DFT results

The (11-20) surface of Zr6AlN [R-3] (12.6 Å film) was studied in PET-OMAD-S (machine-learned potential), where its surface energy σ equals 1.77 J/m².